DFT results

With r²SCAN, we obtain for K2Si4O9 (No. 2) an energy above the convex hull of 0.0 meV/atom, an atomisation energy per atom of 5.92 eV/atom and a density of 2.35 g cm⁻³. When K2Si4O9 (amorphous) is measured, the density is 2.387 g/cm³.